DFT results

At the MACE-MPA-0 (machine-learned potential) level, Ga2BNP2 (Cm) shows an incompressibility of 81 GPa.